Computed values

* rhombohedral BiAgSeTe [R-3m, no. 166]: r2SCAN meta-GGA (remark: doubtful: it includes the strain energy of another functional's geometry) ΔE<sub>f</sub> -0.23 eV/atom
* monoclinic WCo<sub>4</sub>Rh<sub>4</sub> [Cm, no. 8], under biaxial strain of +2% in the (100) plane, other dimensions fixed: SevenNet-0 (machine-learned potential) mean biaxial stress (tension positive) 8.829 GPa
* CsScS2 [P63/mmc]: DFT (PBEsol) lowest optical phonon frequency at Γ (imaginary shown as negative) 50.26 cm⁻¹
* triclinic CuMnO<sub>2</sub> [P-1, no. 2], -2% [100] uniaxial strain: r2SCAN meta-GGA (remark: doubtful) direction-averaged hole mass m<sub>h</sub> (harmonic mean) 2.058 mₑ
* Ba2RuPbS6 [P4/mmm], at 4 GPa: DFT (PBEsol) density of states within about 0.2 eV of the Fermi energy 0.545 states/eV per atom, largest local spin magnetic moment μ<sub>spin</sub> 1.680 Bohr magnetons
* hexagonal MnNi<sub>5</sub> [P-62m, no. 189]: r2SCAN meta-GGA V/N 11.0 Å³/atom
* CrAg3Te4 [P-43m]: r2SCAN meta-GGA magnetization M 0.14 μ_B/atom
* orthorhombic IrNi<sub>4</sub> [Immm, no. 71]: DFT (PBEsol) magnetization M 0.33 μ_B/atom